Relaxed structures from a DFT study of C2H5 adsorbed on Ru(0001) precovered with 4.9 C2H5 per nm²

They can include metastable forms and reference structures, such as a clean host or a free molecule. Learned potentials proposed many of the starting structures, and made any amorphous part.

A slab (C12H30Ru64), relaxed in rev-vdW-DF2 with the first 32 atoms held:
106
Lattice="10.8425 0 0 -5.4212 9.3898 0 0 0 25" pbc="T T F"
Ru 0 1.565 6
Ru 2.711 1.565 6
Ru 5.421 1.565 6
Ru 8.132 1.565 6
Ru -1.355 3.912 6
Ru 1.355 3.912 6
Ru 4.066 3.912 6
Ru 6.777 3.912 6
Ru -2.711 6.26 6
Ru 0 6.26 6
Ru 2.711 6.26 6
Ru 5.421 6.26 6
Ru -4.066 8.607 6
Ru -1.355 8.607 6
Ru 1.355 8.607 6
Ru 4.066 8.607 6
Ru 1.355 0.783 8.138
Ru 4.066 0.783 8.138
Ru 6.777 0.783 8.138
Ru 9.487 0.783 8.138
Ru 0 3.13 8.138
Ru 2.711 3.13 8.138
Ru 5.421 3.13 8.138
Ru 8.132 3.13 8.138
Ru -1.355 5.477 8.138
Ru 1.355 5.477 8.138
Ru 4.066 5.477 8.138
Ru 6.777 5.477 8.138
Ru -2.711 7.825 8.138
Ru 0 7.825 8.138
Ru 2.711 7.825 8.138
Ru 5.421 7.825 8.138
Ru 8.135 1.582 10.245
Ru -1.364 8.613 10.244
Ru 2.718 1.549 10.266
Ru 5.415 1.545 10.261
Ru 0.024 1.565 10.282
Ru -1.356 3.914 10.26
Ru 1.358 3.92 10.295
Ru 4.062 3.922 10.257
Ru 6.802 3.927 10.266
Ru -2.7 6.244 10.253
Ru 0.006 6.245 10.273
Ru 2.711 6.267 10.276
Ru 5.438 6.256 10.264
Ru -4.058 8.621 10.274
Ru 1.368 8.602 10.281
Ru 4.066 8.604 10.276
Ru 6.789 0.8 12.31
Ru 9.468 0.811 12.308
Ru 2.707 3.122 12.312
Ru 5.418 3.1 12.278
Ru -0.005 3.16 12.333
Ru 1.352 5.482 12.338
Ru 4.099 5.501 12.329
Ru -2.714 7.827 12.321
Ru -0.017 7.825 12.307
Ru 5.426 7.834 12.312
Ru 1.315 0.83 12.407
Ru 4.071 0.864 12.358
Ru 8.128 3.102 12.371
Ru 6.72 5.483 12.376
Ru -1.377 5.557 12.375
Ru 2.679 7.797 12.39
C 8.067 1.778 14.087
C 4.22 2.094 14.132
C -1.415 6.917 14.081
H 7.185 1.023 14.165
H 8.963 1.076 14.235
H 5.083 2.86 14.19
H 4.514 5.326 14.232
C 5.635 5.611 14.246
H -0.51 7.605 14.25
H -2.282 7.688 14.194
H 3.324 2.752 14.338
H 5.415 7.815 14.446
C 0.919 1.063 14.527
H -0.129 3.027 14.471
H 1.288 5.743 14.512
C 2.37 7.687 14.546
H 0.077 0.404 14.791
H 6.031 4.77 14.842
H 1.573 8.409 14.783
H 1.807 0.628 15.011
C 5.739 6.916 15.028
H 3.29 8.08 15.008
C 0.636 2.457 15.074
H 1.526 3.1 15.123
C 2.007 6.334 15.146
H 5.413 0.709 15.332
H 2.878 5.681 15.294
C 4.444 1.227 15.385
C 7.95 2.524 15.428
H -0.707 5.345 15.431
H -2.47 5.506 15.358
C -1.528 6.07 15.363
H -4.074 7.117 15.351
H 3.668 0.454 15.482
H 6.998 3.073 15.482
H 8.76 3.252 15.548
H 5.088 6.921 15.923
H 0.191 2.423 16.088
H 1.49 6.431 16.121
H 4.431 1.836 16.307
H 7.985 1.824 16.283
H -1.502 6.702 16.27

A slab (C12H30Ru64), relaxed in rev-vdW-DF2 with the first 32 atoms held:
106
Lattice="10.8425 0 0 -5.4212 9.3898 0 0 0 25" pbc="T T F"
Ru 0 1.565 6
Ru 2.711 1.565 6
Ru 5.421 1.565 6
Ru 8.132 1.565 6
Ru -1.355 3.912 6
Ru 1.355 3.912 6
Ru 4.066 3.912 6
Ru 6.777 3.912 6
Ru -2.711 6.26 6
Ru 0 6.26 6
Ru 2.711 6.26 6
Ru 5.421 6.26 6
Ru -4.066 8.607 6
Ru -1.355 8.607 6
Ru 1.355 8.607 6
Ru 4.066 8.607 6
Ru 1.355 0.783 8.138
Ru 4.066 0.783 8.138
Ru 6.777 0.783 8.138
Ru 9.487 0.783 8.138
Ru 0 3.13 8.138
Ru 2.711 3.13 8.138
Ru 5.421 3.13 8.138
Ru 8.132 3.13 8.138
Ru -1.355 5.477 8.138
Ru 1.355 5.477 8.138
Ru 4.066 5.477 8.138
Ru 6.777 5.477 8.138
Ru -2.711 7.825 8.138
Ru 0 7.825 8.138
Ru 2.711 7.825 8.138
Ru 5.421 7.825 8.138
Ru 0.011 1.589 10.248
Ru 5.423 6.281 10.247
Ru -1.349 8.609 10.242
Ru 2.729 1.553 10.262
Ru 5.417 1.555 10.265
Ru 8.139 1.583 10.278
Ru -1.347 3.908 10.25
Ru 1.344 3.917 10.283
Ru 4.065 3.924 10.267
Ru 6.802 3.908 10.291
Ru -2.696 6.242 10.267
Ru 0.007 6.245 10.273
Ru 2.717 6.269 10.274
Ru -4.059 8.607 10.267
Ru 1.364 8.603 10.297
Ru 4.069 8.6 10.258
Ru 1.347 0.791 12.32
Ru 6.794 0.814 12.335
Ru 9.517 0.774 12.303
Ru 4.062 0.868 12.349
Ru 2.705 3.118 12.318
Ru 5.404 3.127 12.296
Ru 1.352 5.461 12.334
Ru 4.07 5.51 12.318
Ru 6.767 5.498 12.327
Ru -2.692 7.824 12.312
Ru -0.014 7.819 12.312
Ru -0.006 3.072 12.389
Ru 8.108 3.077 12.414
Ru -1.351 5.543 12.375
Ru 2.675 7.806 12.398
Ru 5.433 7.759 12.357
C 0.133 1.695 14.087
C 3.975 2.141 14.101
C 5.588 6.514 14.126
C -1.4 6.928 14.073
H 1.053 0.976 14.188
H 3.078 2.863 14.23
H 6.434 5.712 14.19
H -0.489 7.613 14.231
H -2.259 7.715 14.167
H 10.131 0.944 14.253
H 6.791 1.294 14.25
C 7.573 2.143 14.322
H 4.844 2.858 14.256
H 4.669 5.876 14.323
C 2.322 7.73 14.542
H 1.263 5.782 14.557
H 8.453 1.6 14.695
H 1.509 8.435 14.78
H 3.232 8.158 14.989
H 6.289 3.733 15.202
H 2.899 5.723 15.239
C 2.012 6.368 15.154
H 3.045 0.614 15.36
H 4.82 0.605 15.409
C 3.936 1.26 15.363
C 0.2 2.52 15.385
H 1.06 3.205 15.371
H -2.496 5.635 15.433
C -1.527 6.148 15.393
C 5.826 7.339 15.404
H -4.046 7.854 15.354
C 7.09 3.032 15.478
H -0.708 3.129 15.491
H -0.741 5.388 15.484
H 5.054 8.111 15.53
H 7.932 3.639 15.84
H 1.562 6.454 16.163
H 0.286 1.871 16.276
H 3.916 1.871 16.284
H 6.734 2.426 16.332
H 5.817 6.704 16.309
H -1.457 6.822 16.268

A slab (C12H30Ru64), relaxed in rev-vdW-DF2 with the first 32 atoms held:
106
Lattice="10.8425 0 0 -5.4212 9.3898 0 0 0 25" pbc="T T F"
Ru 0 1.565 6
Ru 2.711 1.565 6
Ru 5.421 1.565 6
Ru 8.132 1.565 6
Ru -1.355 3.912 6
Ru 1.355 3.912 6
Ru 4.066 3.912 6
Ru 6.777 3.912 6
Ru -2.711 6.26 6
Ru 0 6.26 6
Ru 2.711 6.26 6
Ru 5.421 6.26 6
Ru -4.066 8.607 6
Ru -1.355 8.607 6
Ru 1.355 8.607 6
Ru 4.066 8.607 6
Ru 1.355 0.783 8.138
Ru 4.066 0.783 8.138
Ru 6.777 0.783 8.138
Ru 9.487 0.783 8.138
Ru 0 3.13 8.138
Ru 2.711 3.13 8.138
Ru 5.421 3.13 8.138
Ru 8.132 3.13 8.138
Ru -1.355 5.477 8.138
Ru 1.355 5.477 8.138
Ru 4.066 5.477 8.138
Ru 6.777 5.477 8.138
Ru -2.711 7.825 8.138
Ru 0 7.825 8.138
Ru 2.711 7.825 8.138
Ru 5.421 7.825 8.138
Ru -2.702 6.275 10.249
Ru 2.722 1.544 10.262
Ru 5.424 1.542 10.265
Ru 0.021 1.56 10.28
Ru 8.134 1.583 10.254
Ru -1.341 3.912 10.277
Ru 1.366 3.911 10.262
Ru 4.056 3.933 10.259
Ru 6.789 3.922 10.263
Ru 0.015 6.242 10.271
Ru 2.714 6.245 10.267
Ru 5.409 6.256 10.28
Ru -4.048 8.613 10.273
Ru -1.368 8.612 10.252
Ru 1.357 8.618 10.265
Ru 4.07 8.61 10.28
Ru 6.797 0.811 12.333
Ru 9.48 0.818 12.309
Ru 2.709 3.131 12.319
Ru 5.407 3.115 12.284
Ru 0.017 3.153 12.324
Ru -1.368 5.477 12.337
Ru 6.795 5.504 12.31
Ru 0.004 7.825 12.306
Ru 2.713 7.81 12.312
Ru 5.427 7.825 12.315
Ru 1.322 0.799 12.404
Ru 4.058 0.858 12.37
Ru 8.128 3.073 12.351
Ru 4.102 5.511 12.401
Ru 1.34 5.564 12.38
Ru -2.701 7.788 12.377
C 8.006 1.85 14.149
C 4.158 2.17 14.081
H 5.036 2.932 14.14
C -2.638 6.43 14.082
C 1.212 6.892 14.096
H 7.146 1.076 14.239
H 3.262 2.87 14.244
H -1.776 5.638 14.173
H 7.29 5.752 14.239
H 0.363 7.699 14.163
H 2.127 7.55 14.277
H 8.909 1.2 14.351
C 0.826 0.945 14.507
H -0.098 2.972 14.495
C 4.469 5.574 14.533
H 5.523 7.501 14.588
H -0.039 0.295 14.723
H 5.319 4.902 14.739
H 1.69 0.457 14.983
H 3.59 5.097 14.996
C 0.587 2.323 15.111
H 1.512 2.901 15.24
C 4.757 6.928 15.167
H 3.871 7.576 15.235
H 6.893 3.311 15.343
H 5.235 0.796 15.391
C 4.322 1.41 15.408
C 7.831 2.739 15.394
H 0.058 5.534 15.357
C 1.001 6.097 15.397
C -2.499 7.189 15.414
H -1.569 7.774 15.426
H 8.654 3.463 15.472
H 3.474 0.737 15.586
H 1.808 5.37 15.554
H -3.335 7.885 15.557
H 0.085 2.267 16.097
H 5.179 6.836 16.188
H 4.39 2.106 16.265
H 7.816 2.139 16.323
H -2.484 6.495 16.275
H 0.969 6.764 16.278

A slab (C12H30Ru64), relaxed in rev-vdW-DF2 with the first 32 atoms held:
106
Lattice="10.8425 0 0 -5.4212 9.3898 0 0 0 25" pbc="T T F"
Ru 0 1.565 6
Ru 2.711 1.565 6
Ru 5.421 1.565 6
Ru 8.132 1.565 6
Ru -1.355 3.912 6
Ru 1.355 3.912 6
Ru 4.066 3.912 6
Ru 6.777 3.912 6
Ru -2.711 6.26 6
Ru 0 6.26 6
Ru 2.711 6.26 6
Ru 5.421 6.26 6
Ru -4.066 8.607 6
Ru -1.355 8.607 6
Ru 1.355 8.607 6
Ru 4.066 8.607 6
Ru 1.355 0.783 8.138
Ru 4.066 0.783 8.138
Ru 6.777 0.783 8.138
Ru 9.487 0.783 8.138
Ru 0 3.13 8.138
Ru 2.711 3.13 8.138
Ru 5.421 3.13 8.138
Ru 8.132 3.13 8.138
Ru -1.355 5.477 8.138
Ru 1.355 5.477 8.138
Ru 4.066 5.477 8.138
Ru 6.777 5.477 8.138
Ru -2.711 7.825 8.138
Ru 0 7.825 8.138
Ru 2.711 7.825 8.138
Ru 5.421 7.825 8.138
Ru 2.724 1.551 10.248
Ru 5.421 6.279 10.241
Ru -1.355 8.613 10.242
Ru 0.028 1.567 10.266
Ru 5.419 1.553 10.263
Ru 8.139 1.579 10.28
Ru -1.356 3.911 10.253
Ru 1.35 3.919 10.283
Ru 4.058 3.923 10.263
Ru 6.805 3.909 10.282
Ru -2.695 6.243 10.265
Ru 0.004 6.25 10.273
Ru 2.713 6.268 10.273
Ru -4.062 8.62 10.268
Ru 1.365 8.607 10.298
Ru 4.072 8.599 10.26
Ru 6.789 0.815 12.337
Ru 9.535 0.777 12.308
Ru 4.048 0.869 12.348
Ru 2.687 3.111 12.324
Ru 5.401 3.118 12.288
Ru -0.016 3.161 12.328
Ru 1.359 5.475 12.324
Ru 4.064 5.505 12.324
Ru 6.773 5.487 12.316
Ru -2.703 7.837 12.316
Ru -0.016 7.824 12.313
Ru 1.293 0.807 12.381
Ru 8.111 3.076 12.403
Ru -1.356 5.559 12.379
Ru 5.431 7.741 12.361
Ru 2.674 7.813 12.403
C 4.008 2.163 14.082
H 6.39 5.577 14.126
C 5.526 6.382 14.065
C -1.407 6.935 14.079
H 3.119 2.89 14.225
H 4.889 2.885 14.22
H 4.6 5.699 14.204
H -0.504 7.629 14.238
H -2.278 7.709 14.182
H 10.099 0.491 14.307
C 0.295 0.953 14.29
H 6.859 1.27 14.252
C 7.655 2.107 14.308
H -0.224 3.126 14.465
C 2.31 7.807 14.55
H 1.336 5.827 14.646
H 8.541 1.555 14.651
H 1.461 8.481 14.751
H 0.859 0.201 14.867
C 0.252 2.283 15.04
H 3.189 8.303 14.993
H 6.39 3.676 15.244
C 2.05 6.463 15.224
H 1.257 2.627 15.321
H 2.961 5.858 15.34
H 4.888 0.645 15.39
H 3.112 0.651 15.376
C 4.002 1.297 15.356
H -2.486 5.619 15.429
C -1.518 6.133 15.387
C 5.694 7.04 15.444
C 7.214 2.989 15.485
H -0.73 5.371 15.457
H -4.184 7.565 15.497
H 4.9 7.771 15.643
H 8.066 3.603 15.81
H -0.359 2.218 15.961
H 1.598 6.583 16.228
H 4 1.917 16.27
H 5.673 6.291 16.257
H -1.437 6.791 16.272
H 6.903 2.375 16.351

A slab (C12H30Ru64), relaxed in rev-vdW-DF2 with the first 32 atoms held:
106
Lattice="10.8425 0 0 -5.4212 9.3898 0 0 0 22.5" pbc="T T F"
Ru 0 1.565 6
Ru 2.711 1.565 6
Ru 5.421 1.565 6
Ru 8.132 1.565 6
Ru -1.355 3.912 6
Ru 1.355 3.912 6
Ru 4.066 3.912 6
Ru 6.777 3.912 6
Ru -2.711 6.26 6
Ru 0 6.26 6
Ru 2.711 6.26 6
Ru 5.421 6.26 6
Ru -4.066 8.607 6
Ru -1.355 8.607 6
Ru 1.355 8.607 6
Ru 4.066 8.607 6
Ru 1.355 0.783 8.138
Ru 4.066 0.783 8.138
Ru 6.777 0.783 8.138
Ru 9.487 0.783 8.138
Ru 0 3.13 8.138
Ru 2.711 3.13 8.138
Ru 5.421 3.13 8.138
Ru 8.132 3.13 8.138
Ru -1.355 5.477 8.138
Ru 1.355 5.477 8.138
Ru 4.066 5.477 8.138
Ru 6.777 5.477 8.138
Ru -2.711 7.825 8.138
Ru 0 7.825 8.138
Ru 2.711 7.825 8.138
Ru 5.421 7.825 8.138
Ru 0.015 1.559 10.245
Ru 1.357 3.896 10.244
Ru 2.707 1.568 10.288
Ru 5.425 1.558 10.275
Ru 8.159 1.562 10.284
Ru -1.345 3.889 10.265
Ru 4.057 3.911 10.264
Ru 6.776 3.914 10.271
Ru -2.719 6.264 10.272
Ru 0.016 6.281 10.259
Ru 2.712 6.261 10.278
Ru 5.431 6.253 10.271
Ru -4.064 8.606 10.252
Ru -1.334 8.598 10.273
Ru 1.352 8.604 10.263
Ru 4.08 8.614 10.272
Ru 4.069 0.757 12.308
Ru 6.818 0.789 12.332
Ru 5.381 3.14 12.33
Ru 8.129 3.146 12.321
Ru 0.016 3.201 12.346
Ru -1.346 5.468 12.282
Ru 1.358 5.452 12.32
Ru 4.071 5.5 12.313
Ru -2.726 7.846 12.319
Ru 2.723 7.814 12.308
Ru 5.421 7.821 12.343
Ru 1.337 0.764 12.395
Ru 9.427 0.761 12.37
Ru 2.777 3.158 12.376
Ru 6.808 5.448 12.382
Ru -0.02 7.85 12.391
C 0.043 4.498 14.084
C -4.119 8.581 14.08
C 8.348 0.532 14.242
H 4.946 3.01 14.249
H -0.88 5.161 14.22
H 0.892 5.286 14.185
H 7.238 0.846 14.252
H 1.247 1.475 14.252
C 3.828 3.295 14.267
H 8.267 3.41 14.435
H 5.871 7.891 14.363
H -3.212 8.007 14.402
C 7.1 5.293 14.534
H 4.046 5.501 14.507
H 2.725 7.702 14.474
C -0.311 7.879 14.54
H 4.043 0.41 14.588
H -1.131 7.168 14.742
H 8.779 1.366 14.824
H -2.968 6.028 14.803
C 1.199 0.502 14.858
H 3.439 2.45 14.862
H 6.168 5.636 15.006
H 0.589 7.438 14.996
C 3.026 8.622 15.04
C 7.504 3.932 15.082
C 3.722 4.591 15.072
H 6.66 3.238 15.188
C -0.651 9.211 15.198
H 5.646 0.47 15.341
H 0.236 0.582 15.381
C 0.149 3.725 15.411
H 2.688 4.785 15.387
H 4.056 8.439 15.377
H -0.624 2.948 15.486
H 1.127 3.231 15.491
H 2.026 0.607 15.577
H 2.369 8.633 15.931
H 4.358 4.569 15.977
H 8.01 4.002 16.065
H -1.132 9.08 16.189
H 0.037 4.4 16.279

A slab (C12H30Ru64), relaxed in rev-vdW-DF2 with the first 32 atoms held:
106
Lattice="10.8425 0 0 -5.4212 9.3898 0 0 0 22.5" pbc="T T F"
Ru 0 1.565 6
Ru 2.711 1.565 6
Ru 5.421 1.565 6
Ru 8.132 1.565 6
Ru -1.355 3.912 6
Ru 1.355 3.912 6
Ru 4.066 3.912 6
Ru 6.777 3.912 6
Ru -2.711 6.26 6
Ru 0 6.26 6
Ru 2.711 6.26 6
Ru 5.421 6.26 6
Ru -4.066 8.607 6
Ru -1.355 8.607 6
Ru 1.355 8.607 6
Ru 4.066 8.607 6
Ru 1.355 0.783 8.138
Ru 4.066 0.783 8.138
Ru 6.777 0.783 8.138
Ru 9.487 0.783 8.138
Ru 0 3.13 8.138
Ru 2.711 3.13 8.138
Ru 5.421 3.13 8.138
Ru 8.132 3.13 8.138
Ru -1.355 5.477 8.138
Ru 1.355 5.477 8.138
Ru 4.066 5.477 8.138
Ru 6.777 5.477 8.138
Ru -2.711 7.825 8.138
Ru 0 7.825 8.138
Ru 2.711 7.825 8.138
Ru 5.421 7.825 8.138
Ru 0.015 6.269 10.239
Ru 0.014 1.565 10.263
Ru 2.696 1.579 10.269
Ru 5.43 1.579 10.26
Ru 8.142 1.567 10.288
Ru -1.343 3.895 10.269
Ru 1.361 3.893 10.264
Ru 4.06 3.904 10.281
Ru 6.787 3.931 10.252
Ru -2.707 6.268 10.263
Ru 2.706 6.271 10.28
Ru 5.424 6.259 10.272
Ru -4.058 8.624 10.25
Ru -1.338 8.587 10.268
Ru 1.363 8.59 10.267
Ru 4.055 8.604 10.281
Ru 4.069 0.763 12.29
Ru 6.781 0.771 12.303
Ru 9.5 0.809 12.331
Ru 5.444 3.168 12.311
Ru 8.127 3.151 12.339
Ru 6.79 5.423 12.35
Ru -1.331 5.485 12.304
Ru 1.351 5.488 12.316
Ru 4.063 5.48 12.318
Ru -2.727 7.835 12.325
Ru 5.442 7.839 12.311
Ru 1.363 0.742 12.377
Ru 2.745 3.143 12.397
Ru 0.008 3.215 12.381
Ru 0.001 7.91 12.366
Ru 2.756 7.873 12.409
C 6.883 4.174 14.131
C -0.104 4.572 14.077
H -0.955 5.382 14.143
C -3.998 8.779 14.083
C -0.161 9.146 14.135
H 4.407 0.534 14.197
H 7.747 3.405 14.235
H 0.814 5.244 14.244
H -3.148 7.975 14.165
H 5.922 8.109 14.235
H 6.165 0.401 14.346
H 5.98 3.514 14.327
H 9.647 0.662 14.454
C 3.181 3.264 14.513
H 4.203 5.233 14.466
C 3.134 8.105 14.53
H 4.015 2.58 14.748
H 3.951 7.416 14.796
H 2.29 2.824 14.983
H 2.23 7.707 15.014
C 8.874 0.107 15.062
H 7.996 0.765 15.113
C 3.477 4.64 15.09
H 2.582 5.267 15.197
H -2.863 5.625 15.343
H -1.368 7.763 15.321
C 1.572 0.129 15.424
H -1.229 3.234 15.385
C -0.298 3.818 15.405
C 7.036 5.062 15.382
H 6.218 5.793 15.448
C -0.396 8.273 15.383
H 2.532 0.66 15.468
H 0.373 7.494 15.479
H 0.774 0.872 15.552
H 0.527 3.118 15.585
H 9.326 0.075 16.074
H 3.969 4.587 16.082
H -0.344 4.513 16.264
H 7.031 4.461 16.31
H -3.894 8.819 16.279
H -0.382 8.876 16.308

A slab (C12H30Ru64), relaxed in rev-vdW-DF2 with the first 32 atoms held:
106
Lattice="10.8425 0 0 -5.4212 9.3898 0 0 0 22.5" pbc="T T F"
Ru 0 1.565 6
Ru 2.711 1.565 6
Ru 5.421 1.565 6
Ru 8.132 1.565 6
Ru -1.355 3.912 6
Ru 1.355 3.912 6
Ru 4.066 3.912 6
Ru 6.777 3.912 6
Ru -2.711 6.26 6
Ru 0 6.26 6
Ru 2.711 6.26 6
Ru 5.421 6.26 6
Ru -4.066 8.607 6
Ru -1.355 8.607 6
Ru 1.355 8.607 6
Ru 4.066 8.607 6
Ru 1.355 0.783 8.138
Ru 4.066 0.783 8.138
Ru 6.777 0.783 8.138
Ru 9.487 0.783 8.138
Ru 0 3.13 8.138
Ru 2.711 3.13 8.138
Ru 5.421 3.13 8.138
Ru 8.132 3.13 8.138
Ru -1.355 5.477 8.138
Ru 1.355 5.477 8.138
Ru 4.066 5.477 8.138
Ru 6.777 5.477 8.138
Ru -2.711 7.825 8.138
Ru 0 7.825 8.138
Ru 2.711 7.825 8.138
Ru 5.421 7.825 8.138
Ru 1.343 3.909 10.244
Ru -1.341 8.627 10.243
Ru -0.002 1.573 10.254
Ru 2.73 1.563 10.272
Ru 5.434 1.561 10.271
Ru 8.126 1.558 10.297
Ru -1.341 3.913 10.264
Ru 4.068 3.919 10.276
Ru 6.777 3.899 10.263
Ru 5.407 6.25 10.261
Ru -2.696 6.258 10.264
Ru 0.011 6.262 10.265
Ru 2.729 6.253 10.29
Ru -4.072 8.587 10.261
Ru 1.356 8.62 10.282
Ru 4.076 8.585 10.273
Ru 1.354 0.757 12.297
Ru 9.5 0.774 12.31
Ru 2.69 3.132 12.318
Ru 5.408 3.104 12.33
Ru 8.16 3.146 12.324
Ru 1.344 5.456 12.331
Ru 6.798 5.493 12.298
Ru -2.688 7.841 12.309
Ru -0.016 7.832 12.332
Ru 2.709 7.809 12.333
Ru 4.078 0.731 12.371
Ru 6.824 0.759 12.412
Ru 0.052 3.154 12.36
Ru -1.42 5.442 12.354
Ru 4.108 5.451 12.402
Ru 5.423 7.893 12.369
C 1.193 3.734 14.103
C -2.577 4.87 14.115
H -2.356 8.044 14.142
C -1.468 8.809 14.083
C 5.516 9.194 14.105
H 0.986 0.554 14.151
H 2.305 3.433 14.192
H 7.164 5.192 14.209
H 10.059 0.509 14.282
H 8.188 3.74 14.292
H 1.248 4.871 14.271
H -0.575 8.11 14.258
H 5.665 3.335 14.356
C 7.247 0.639 14.539
C 4.374 5.17 14.537
H 2.837 8.048 14.509
H 8.081 1.323 14.771
H 5.069 5.959 14.848
H 6.358 1.084 15.011
C 4.881 3.816 15.023
H 3.398 5.402 14.997
H 4.082 3.073 15.142
C 2.113 8.65 15.124
H 1.211 8.029 15.221
C 3.769 0.172 15.413
H 2.849 0.772 15.39
C 0.596 3.149 15.401
H -0.501 3.187 15.411
H -0.847 5.406 15.381
C -1.943 5.46 15.392
H -4.282 7.764 15.39
C 5.683 8.427 15.428
H 0.886 2.094 15.499
H -2.214 6.52 15.486
H 4.606 0.856 15.601
H 4.804 7.806 15.634
H 5.424 3.886 15.987
H 2.59 8.708 16.123
H 0.967 3.681 16.295
H -2.306 4.943 16.299
H -1.716 8.867 16.271
H -5.029 9.118 16.282

A slab (C12H30Ru64), relaxed in rev-vdW-DF2 with the first 32 atoms held:
106
Lattice="10.8425 0 0 -5.4212 9.3898 0 0 0 22.5" pbc="T T F"
Ru 0 1.565 6
Ru 2.711 1.565 6
Ru 5.421 1.565 6
Ru 8.132 1.565 6
Ru -1.355 3.912 6
Ru 1.355 3.912 6
Ru 4.066 3.912 6
Ru 6.777 3.912 6
Ru -2.711 6.26 6
Ru 0 6.26 6
Ru 2.711 6.26 6
Ru 5.421 6.26 6
Ru -4.066 8.607 6
Ru -1.355 8.607 6
Ru 1.355 8.607 6
Ru 4.066 8.607 6
Ru 1.355 0.783 8.138
Ru 4.066 0.783 8.138
Ru 6.777 0.783 8.138
Ru 9.487 0.783 8.138
Ru 0 3.13 8.138
Ru 2.711 3.13 8.138
Ru 5.421 3.13 8.138
Ru 8.132 3.13 8.138
Ru -1.355 5.477 8.138
Ru 1.355 5.477 8.138
Ru 4.066 5.477 8.138
Ru 6.777 5.477 8.138
Ru -2.711 7.825 8.138
Ru 0 7.825 8.138
Ru 2.711 7.825 8.138
Ru 5.421 7.825 8.138
Ru -2.702 6.275 10.249
Ru 2.722 1.544 10.262
Ru 5.424 1.542 10.265
Ru 0.021 1.56 10.28
Ru 8.134 1.583 10.254
Ru -1.341 3.912 10.277
Ru 1.366 3.911 10.262
Ru 4.056 3.933 10.259
Ru 6.789 3.922 10.263
Ru 0.015 6.242 10.271
Ru 2.714 6.245 10.267
Ru 5.409 6.256 10.28
Ru -4.048 8.613 10.273
Ru -1.368 8.612 10.252
Ru 1.357 8.618 10.265
Ru 4.07 8.61 10.28
Ru 6.797 0.811 12.333
Ru 9.48 0.818 12.309
Ru 2.709 3.131 12.319
Ru 5.407 3.115 12.284
Ru 0.017 3.153 12.325
Ru -1.368 5.477 12.336
Ru 6.795 5.504 12.31
Ru 0.004 7.825 12.306
Ru 2.713 7.81 12.312
Ru 5.427 7.825 12.315
Ru 1.322 0.799 12.404
Ru 4.058 0.858 12.37
Ru 8.128 3.073 12.351
Ru 4.102 5.511 12.401
Ru 1.34 5.564 12.38
Ru -2.701 7.788 12.377
C 8.006 1.85 14.149
C 4.158 2.17 14.081
H 5.036 2.932 14.14
C -2.638 6.43 14.082
C 1.212 6.892 14.096
H 7.146 1.076 14.239
H 3.262 2.87 14.244
H -1.776 5.638 14.173
H 7.29 5.752 14.239
H 0.363 7.699 14.163
H 2.127 7.55 14.277
H 8.909 1.2 14.351
C 0.826 0.945 14.507
H -0.098 2.972 14.495
C 4.469 5.574 14.533
H 5.523 7.501 14.588
H -0.039 0.295 14.723
H 5.319 4.902 14.739
H 1.69 0.457 14.983
H 3.59 5.097 14.996
C 0.587 2.323 15.111
H 1.512 2.901 15.24
C 4.757 6.928 15.167
H 3.871 7.576 15.235
H 6.893 3.311 15.343
H 5.235 0.796 15.391
C 4.322 1.41 15.408
C 7.831 2.739 15.394
H 0.058 5.534 15.357
C 1.001 6.097 15.397
C -2.499 7.189 15.414
H -1.569 7.774 15.426
H 8.654 3.463 15.472
H 3.474 0.737 15.586
H 1.808 5.37 15.554
H -3.335 7.885 15.557
H 0.085 2.267 16.097
H 5.179 6.836 16.188
H 4.39 2.106 16.265
H 7.816 2.139 16.323
H -2.484 6.495 16.275
H 0.969 6.764 16.278
